compound  space group  system  functional  result  expt.
PtNiGeSi  P2_1, #4  under biaxial strain of +2% in the (100) plane  DFT (PBEsol)  cell parameter a 4.806 Å; b 4.636 Å; c-axis lattice parameter 5.120 Å; ρ 10.50 g cm⁻³; avg. NN distance r_NN 2.407 Å; shortest Ge–X distance (X in the first shell) 2.440 Å  -
hexagonal GST-147  P-3m1, #164  uniaxially strained by -1% along [0001]  rev-vdW-DF2  cell parameter a 4.321 Å; c-axis lattice parameter 23.39 Å; ρ 6.379 g cm⁻³; avg. NN distance r_NN 3.034 Å; shortest Sb–X distance (X in the first shell) 3.026 Å; largest Sb–ligand distance in the first coordination shell 3.191 Å  unstrained GeSb4Te7 (hexagonal, P-3m1): a = 4.21, c = 23.65 Å; unstrained GeSb4Te7 (trigonal, P-3m1): density = 6.503 g/cm³ (calculated from lattice parameters)